Formula; Symmetry; Case; Method; Remark; Result; measured
rocksalt CdO; -; -; HSE06; -; "Young's modulus E from the HSE06 hybrid functional 143 GPa; shear modulus μ 53.3 GPa; elastic bulk modulus 145 GPa; minimum shear modulus 48.3 GPa; Pugh ratio (K/G) 2.72"; bulk modulus = 140 GPa
ZrGaNaO₄; Pmc2₁, No. 26; -; HSE06; -; calculated smallest direct gap 4.62 eV; -
RuNdBr; C2/m, No. 12; -; HSE06; 4f levels left out; calculated band gap 0.00 eV; -
Al₂Ca₃O₆; I4/mmm, No. 139; (001) slab; r²SCAN; -; VBM depth below vacuum 4.42 eV; -
CaBaF₄; Cmc2₁, No. 36; -; r²SCAN; -; ΔH_f -4.14 eV/atom; -
PdNa₂P₂O₇; C2/c, No. 15; -; r2SCAN+rVV10; -; ΔH_f -2.14 eV/atom; -
ZrHf₂N₄; Cmcm, No. 63; -; r2SCAN+rVV10; -; compression modulus 251 GPa; -
V₃SiN; Cmcm, No. 63; -; r²SCAN; -; average volume per atom 11.2 Å³/atom; -
Cu₄Sr₃Ge₄; Immm, No. 71; -; r²SCAN; -; "mass per unit volume 5.84 g cm⁻³; energy above the lowest-energy combination of other phases 30 meV per atom; cohesive energy E_c 3.75 eV/atom; DOS at E_F 0.40 per eV per atom"; -
Fe₁₁VY; Imm2, No. 44; -; r²SCAN; -; net spin moment 1.92 μB/atom; -
AgLiI₂; P3m1, No. 156; (101̄1) slab; r²SCAN; -; surface formation energy 0.17 J/m^2; -
NiPSe₃; C2/m, No. 12; -; r2SCAN+rVV10; -; net spin moment 0.00 μB/atom; -